DFT results

PET-OMat-S (machine-learned potential) run on LaPd4In2 [I4/mmm] finished: formation enthalpy = -0.69 eV atom⁻¹